MgBe₂P₂ (#164); r2SCAN+rVV10, harmonic; lowest zone-center optical phonon frequency from r2SCAN (imaginary modes shown as negative): 172 cm⁻¹; maximum Γ-point phonon frequency ω_max (r²SCAN, no non-analytic term correction): 531 cm⁻¹; minimum r2SCAN phonon frequency at cell-doubling zone-boundary points (negative if imaginary): 97 cm⁻¹; most negative vibrational frequency with the r2SCAN meta-GGA (0 if all frequencies are real): 0 cm⁻¹; ω_max (r2SCAN): 594 cm⁻¹; average phonon frequency ⟨ω⟩ calculated with r2SCAN: 334 cm⁻¹
sodium nickel dioxide (#15); r2SCAN+U (remark: the magnetic order is undecided); net magnetization: 0.25 μ_B/atom
HgSe₃S₃ (#2); r2SCAN+rVV10; volume: 27.1 Å^3/atom
Hf₃Se₂S₄ (#12); r2SCAN+rVV10; formation energy: -1.72 eV atom⁻¹